Computed values

When Bi₄PdNi₃Zr₄ (Fmm2) is calculated with r2SCAN+D3(BJ), the density of states within about 0.4 eV of the Fermi level is 0.622 states/eV per atom.